First-principles data

Formula & Space group & Method & Calculated band gap [eV] \\
\hline
Li3N-type Na3N & - & r2SCAN meta-GGA & 0.00 \\
monoclinic C13H9N3O2 & P21, monoclinic & HSE06 hybrid DFT & 2.74 \\
trigonal Fr2SnAs2S6 & P-3m1, trigonal & HSE06 hybrid DFT & 1.20 \\
trigonal RbPtTeO6 & P312, trigonal & HSE06 hybrid DFT & 1.14 \\
tetragonal Rb2TlCaBr5 & P4/mmm, tetragonal & HSE06 hybrid DFT & 4.20 \\
tetragonal NaAgBi2S4 & I-4m2, tetragonal & HSE06 hybrid DFT & 0.93 \\
FrAlCr2O8 & P-3m1 & r2SCAN+U & 2.58 \\
monoclinic Y2Ru2CP2 & C2/m, monoclinic & HSE06 hybrid DFT & 0.00 \\
tetragonal Sc2RuIn2 & I4/mmm, tetragonal & r2SCAN meta-GGA & 0.00 \\
monoclinic Na3AlF6 & P21/c, monoclinic & HSE06 hybrid DFT & 9.36 \\
rhombohedral MnTeO2 & R-3m, rhombohedral & HSE06 hybrid DFT & 0.00 \\
NaTcMnAs2 & I-4m2 & HSE06 hybrid DFT & 0.00 \\